Calculated properties

Crystal & Space group & Theory & Remark & Pugh ratio (K/G) & Longitudinal sound velocity v$_{L}$ [km/s] & Shear wave velocity [km/s] & Average speed of sound [km/s] & Θ$_{D}$ [K] & Theoretical minimum κ$_{L}$ [W/(m·K)] & expt. \\
\hline
Hf4C2BiP & P-6m2 & r2SCAN & metallic, and in good metals electrons carry most of the heat & 1.72 & 4.75 & 2.72 & 3.02 & 352 & 0.87 & - \\
tetragonal LaScSn & I4/mmm & r2SCAN & metallic, and in good metals electrons carry most of the heat & 1.61 & 4.37 & 2.55 & 2.83 & 272 & 0.55 & - \\
monoclinic BaSrCaAu$_{2}$ & C2/m & r2SCAN & metallic, and in good metals electrons carry most of the heat & 2.28 & 2.69 & 1.42 & 1.58 & 143 & 0.28 & - \\
triclinic BaAl$_{2}$SiS$_{6}$ & P1 & r2SCAN & - & 1.82 & 4.66 & 2.62 & 2.92 & 305 & 0.68 & - \\
tetragonal ZrNb$_{2}$Mn$_{3}$ & P4/mmm & r2SCAN & metallic, and in good metals electrons carry most of the heat & 2.54 & 4.36 & 2.21 & 2.48 & 289 & 0.75 & - \\
cubic La$_{4}$IrZn & F$\bar{4}$3m & r2SCAN & metallic, and in good metals electrons carry most of the heat & 2.73 & 3.13 & 1.55 & 1.74 & 168 & 0.36 & - \\
tetragonal La$_{2}$RuAgN & P4/mmm & r2SCAN & metallic, and in good metals electrons carry most of the heat & 2.45 & 4.52 & 2.33 & 2.61 & 279 & 0.66 & - \\
orthorhombic AgScGeS$_{3}$ & Cmcm & r2SCAN & - & 1.98 & 4.35 & 2.39 & 2.67 & 287 & 0.67 & - \\
La2Ir4CuSn3 & P-4m2 & r2SCAN & metallic, and in good metals electrons carry most of the heat & 4.04 & 3.97 & 1.71 & 1.93 & 209 & 0.54 & - \\
monoclinic VBO$_{3}$ & P2$_{1}$/m & r²SCAN+U & - & 2.31 & 8.46 & 4.43 & 4.96 & 697 & 2.2 & - \\
tetragonal ordered Ta$_{0.1}$Nb$_{0.9}$ & P4/mmm & r2SCAN & metallic, and in good metals electrons carry most of the heat & 6.90 & 4.75 & 1.66 & 1.88 & 214 & 0.65 & Ta0.1Nb0.9 (alloy, Im-3m): Debye temperature 271 K \\
orthorhombic Ti$_{2}$Cu$_{2}$Zn & Cmmm & r2SCAN & metallic, and in good metals electrons carry most of the heat & 2.43 & 5.45 & 2.81 & 3.15 & 391 & 1.1 & - \\
monoclinic Y$_{5}$ZrAs$_{6}$ & C2/m & r2SCAN & metallic, and in good metals electrons carry most of the heat & 1.44 & 5.46 & 3.28 & 3.63 & 376 & 0.81 & - \\
ScMn2BC & Cmcm & r2SCAN & metallic, and in good metals electrons carry most of the heat & 1.55 & 7.65 & 4.51 & 4.99 & 671 & 1.9 & - \\
K2MnP2O7 & P21/c & r²SCAN+U & - & 1.90 & 5.75 & 3.20 & 3.56 & 445 & 1.2 & - \\
ZrCu2Zn20 & Fd-3m & r2SCAN & metallic, and in good metals electrons carry most of the heat & 2.24 & 4.66 & 2.47 & 2.76 & 338 & 0.91 & - \\
tetragonal ZnNiFeF$_{6}$ & P4$_{2}$nm & r²SCAN+U & - & 3.09 & 6.03 & 2.87 & 3.23 & 424 & 1.3 & - \\
BaMg4Ge2Si & P4/mmm & r2SCAN & metallic, and in good metals electrons carry most of the heat & 1.17 & 5.58 & 3.53 & 3.88 & 404 & 0.86 & - \\
tetragonal Sc$_{2}$Zr$_{2}$CBi$_{2}$ & I4/mmm & r2SCAN & metallic, and in good metals electrons carry most of the heat & 2.46 & 4.11 & 2.11 & 2.36 & 250 & 0.59 & - \\
orthorhombic La$_{2}$NiIr & Amm2 & r2SCAN & metallic, and in good metals electrons carry most of the heat & 3.88 & 3.28 & 1.44 & 1.62 & 169 & 0.42 & - \\
Lu5Ga3O & I4/mcm & r2SCAN & metallic, and in good metals electrons carry most of the heat & 1.29 & 4.08 & 2.52 & 2.78 & 298 & 0.66 & - \\
orthorhombic TiCu$_{2}$ & Cmcm & r2SCAN & metallic, and in good metals electrons carry most of the heat & 2.78 & 5.50 & 2.71 & 3.04 & 384 & 1.1 & - \\
BaVOF4 & Fdd2 & r²SCAN+U & - & 2.16 & 4.30 & 2.30 & 2.57 & 315 & 0.84 & - \\
orthorhombic BaAlH$_{5}$ & Pna2$_{1}$ & r2SCAN & - & 1.57 & 4.63 & 2.72 & 3.01 & 395 & 1.1 & - \\